According to r2SCAN, the vacancy-mediated Si self-diffusion jump in NbSi2 (space group P6_222) (2.84 Å jump with fractional vector 0.32, -0.37, 0) (remark: not checked against measurements) has an energy barrier of 0.49 eV.

At the RPBE level, the vacancy-mediated Al self-diffusion jump in OsAl (space group Pm-3m) (3 Å jump with fractional vector 1, 0, 0) (remark: not checked against measurements) shows an energy barrier of 2.26 eV.

At the PBEsol level, the vacancy-mediated Si self-diffusion jump in MoSi2 (space group I4/mmm) (2.63 Å jump with fractional vector -0.5, -0.5, -0.17) (remark: not checked against measurements) shows an energy barrier of 0.58 eV.

At the RPBE level, the jump of one host Si atom into a neighboring Si vacancy in CaSi2 (space group R-3m) (3.87 Å jump with fractional vector 0, 1, 0, from the 6c Si site whose nearest neighbor is Si at 2.43 Å to an equivalent one) (remark: not checked against measurements; the jump passes through an intermediate minimum) shows an energy barrier of 1.28 eV.